Calculations on HgMg7Te8 (Pm) with r2SCAN+D4 (remark: doubtful: it includes the strain energy of another functional's geometry) yield a formation energy from the elements of -0.9 eV/atom.

With GGA-PBEsol, we obtain for MnFe3Pt2Ni2 (Pmmm) a mean atomic volume of 12 Å³ per atom.

Calculations on In3GaAl2Sb6 (Cm) (+1.2% [100] uniaxial strain) with GGA-PBEsol yield a theoretical Eg of 0.0 eV.

Calculations on Sc4GaAlAs6 (P3m1) (cell parameters taken from In4GaAlAs6) with r²SCAN yield a theoretical lowest direct bandgap of 1.246 eV.

With SevenNet-l3i5+D3(BJ) (machine-learned potential), we obtain for Cu2InAlO4 (Imm2) (biaxial ε∥ = -1%, (100) plane) an energy difference ΔE with respect to the unstrained lattice of 2.805 meV per atom and an average in-plane stress (tensile positive) of -3.826 GPa.

Calculations on ZrGeHf2O8 (P3) (pressurized to 8 GPa) with MACE-MPA-0 (machine-learned potential) yield a mean atomic volume of 19 Å³ per atom.

With GGA-PBE, we obtain for NaHgSb (P6_3/mmc) a K0 of 23 GPa.

Calculations on VBrCl (Cm) (at 0.5 GPa) with PBE+D3(BJ) yield a mean atomic volume of 22 Å³ per atom.

With RPBE, we obtain for SrAl2HfO6 (P4/mmm) (remark: doubtful: it includes the strain energy of another functional's geometry) a formation energy from the elements of -2.6 eV/atom.

Calculations on Pt2NBr (P-4m2) with GGA-PBEsol yield a mean atomic volume of 16 Å³ per atom.

With GGA-PBEsol, we obtain for Fe2Pt3Pd3 (P4mm) (cell parameters taken from Fe2Pt3Ni3) a magnetic moment of 1.0 Bohr magnetons per atom.

With DFT-LDA, we obtain for MgCdHgTe3 (P3m1) a mean atomic volume of 33 Å³ per atom.